First-principles data

Formula & Case & Method & Remark & Result \\
\hline
reaction Mo((CH3)3CN)2(N(CH3)2)2* → Mo((CH3)3CN)2(N(CH3)2)* + N(CH3)2* on Mo(321) precovered with 16.2 B per nm² & slab cell with a surface area of 1.67 nm² & optB88-vdW//rev-vdW-DF2 & the same calculation in rev-vdW-DF2 missed its lab check on clean surfaces' barriers & energy of the transition state relative to the gas-phase reactant -4.02 eV; energy of the transition state less that on the clean surface, both relative to the gas 0.36 eV \\
the reaction SiH3N(CH3)2* → SiH2N(CH3)2* + H* on Co/Si-terminated CoSi(100) precovered with 2.6 acac per nm² & 1.56 nm² cell, acac: acetylacetonate & rev-vdW-DF2 & this method missed its lab check on clean surfaces' barriers; any barrier to entering the layer is left out & energy of the transition state relative to the gas-phase reactant -0.23 eV \\
reaction Ir(CH2CHCHCH2)(Cp)* → Ir(Cp)* + CH2CHCHCH2* on Ir(111) precovered with 5.6 NH per nm² & slab cell with a surface area of 1.61 nm² & RPBE//rev-vdW-DF2 & the layer has a lower arrangement that the search missed; counts from the reactant's rearranged layer; the top may be too high, as its layer is in a higher form than the reactant's; the search may have missed a lower arrangement of the layer; DFT didn't follow the whole path & energy of the transition state relative to the gas-phase reactant 3.06 eV \\
elementary step (CH3)2NNH2* → CH3N(CH2)NH2* + H* on CH2CHCH2-covered Ru(0001) with 2.9 preadsorbed CH2CHCH2 per nm² & slab cell with a surface area of 1.02 nm² & rev-vdW-DF2 & this method missed its lab check on clean surfaces' barriers; any barrier to entering the layer is left out & energy of the transition state relative to the gas-phase reactant -0.51 eV \\
elementary step RuH2(PF3)4* → RuH2(PF3)3* + PF3* over the Al termination of RuAl(100) covered by an additional 14.9 Al atoms per nm² & slab cell with a surface area of 1.61 nm² & RPBE//rev-vdW-DF2 & the layer is metastable & energy of the transition state relative to the gas-phase reactant 1.11 eV \\
reaction Rh(acac)(cod)* → Rh(cyclo[CH2CH2CHCHCH2CHCHCH])(acac)* + H* on Rh(111) precovered with 5.1 O per nm² & 1.57 nm² cell, acac: acetylacetonate, cod: 1,5-cyclooctadiene & rev-vdW-DF2 & this method missed its lab check on clean surfaces' barriers; any barrier to entering the layer is left out & energy of the transition state relative to the gas-phase reactant -0.95 eV \\
dissociation of adsorbed SiHCl3 into adsorbed SiHCl2 and Cl on F-covered, Si-terminated tetragonal MoSi2(112) (14.5 F nm⁻²) & slab cell with a surface area of 1.24 nm² & rev-vdW-DF2 & this method missed its lab check on clean surfaces' barriers; the layer has a lower arrangement that the search missed; the surface itself rearranges; the layer rearranges into a higher form than its reference, and a lower one may exist; may include a further rebuilding of the surface & energy of the transition state relative to the gas-phase reactant 2.79 eV; energy of the transition state less that on the clean surface, both relative to the gas 2.63 eV \\
reaction Cu(P(CH3)3)(Cp)* → Cu(Cp)* + P(CH3)3* on Al-terminated θ-CuAl2(001) precovered with 6.0 C2H5 per nm² & slab cell with a surface area of 1.83 nm² & r2SCAN+rVV10//rev-vdW-DF2 & the same calculation in rev-vdW-DF2 missed its lab check on clean surfaces' barriers; the surface itself rearranges; the layer rearranges into a higher form than its reference, and a lower one may exist; the search may have missed a lower arrangement of the layer; getting through the layer probably has a higher barrier & energy of the transition state relative to the gas-phase reactant 1.06 eV \\
fragmentation of adsorbed SiH3Cl into adsorbed SiH2Cl and one hydrogen adatom on the Si-terminated (111) face of C54 TiSi2 precovered with bromine at an areal density of 8.8 atoms/nm² & slab cell with a surface area of 1.36 nm² & rev-vdW-DF2 & this method missed its lab check on clean surfaces' barriers; the layer has a lower arrangement that the search missed; the barrier may be too high, as the path starts above the reactants' lowest state; the surface itself rearranges; counts from the reactant's rearranged layer; the top may be too high, as its layer is in a higher form than the reactant's; the search may have missed a lower arrangement of the layer; may include a further rebuilding of the surface; the layer is metastable & energy of the transition state relative to the gas-phase reactant 1.54 eV \\
dissociation of adsorbed cyclo[C(CH3)(SiI3)CHCHCHCH] into adsorbed MeCp and adsorbed SiI3 on Si-terminated ZrSi2(021), with axes c < a < b & - & RPBE//rev-vdW-DF2 & - & energy of the transition state relative to the gas-phase reactant 1.47 eV \\
surface step Al(acac)(CH3)2* → Al(acac)(CH3)* + CH3* over Pt(111) & acac: acetylacetonate & RPBE//rev-vdW-DF2 & - & energy of the transition state relative to the gas-phase reactant 0.79 eV \\